DFT results

[DFT-r2SCAN] amorphous In-Ga-O with In:Ga = 1:2, Ga atom (neighbours O at 1.81, 1.85, 1.98 and 1.98 Å; nearest metal In at 2.90 Å; 4.48 Å from the defect) at an O vacancy holding one H (charge 0; as H on metal; the missing O was bonded to 1 In and 2 Ga; nearest metals Ga at 1.7 Å, Ga at 1.9 Å, Ga at 3.0 Å, Ga at 3.2 Å and In at 3.3 Å) (remark: a learned potential made the glass; it may ionize in a larger cell; this form is never the stable one in HSE06): integrated s spin density within the atom's PAW sphere = 0.055 electrons, p-orbital spin population in the atom's PAW sphere = 0.061 electrons, d-orbital spin population in the atom's PAW sphere = 0.013 electrons
[DFT-r2SCAN] amorphous InGaZnO4 generated with a cooling rate of 270 K/ps, Ga atom (neighbours O at 1.89, 1.89 and 1.94 Å; nearest metal In at 2.99 Å; 1.88 Å from the defect) with the most spin in its sphere at an O vacancy holding one H (charge 0; as H on metal; the missing O was bonded to 2 In and 1 Ga; nearest metals Ga at 1.9 Å, In at 2.3 Å, Zn at 2.7 Å, In at 2.7 Å and In at 3.6 Å) (remark: a learned potential made the glass; it may ionize in a larger cell; this form is never the stable one in HSE06): integrated s spin density within the atom's PAW sphere = 0.208 electrons, p-orbital spin population in the atom's PAW sphere = 0.134 electrons, d-orbital spin population in the atom's PAW sphere = -0.006 electrons
[LAK on r²SCAN geometries] amorphous In-Ga oxide (In:Ga = 1:5), In atom (neighbours O at 2.08, 2.10, 2.10, 2.17 and 2.38 Å; nearest metal Ga at 3.05 Å; 4.98 Å from the defect) at an O vacancy holding one H (charge 0; as H on metal; the missing O was bonded to 1 In and 2 Ga; nearest metals Ga at 1.8 Å, Ga at 2.2 Å, In at 2.2 Å, Ga at 2.9 Å and Ga at 3.3 Å) (remark: a learned potential made the glass; it may ionize in a larger cell; this form is never the stable one in HSE06): integrated s spin density within the atom's PAW sphere = 0.006 electrons, p-orbital spin population in the atom's PAW sphere = 0.003 electrons, d-orbital spin population in the atom's PAW sphere = 0.001 electrons